Task: estimate the HSE06 at r2SCAN's lattice result for P incorporated on the Se sublattice (PSe) in zinc-blende ZnSe (-1 charge state, Td symmetry).
Answer: average P–Zn bond length (4 bonds of the defect P, 64-site supercell, single k-point) 2.292 angstrom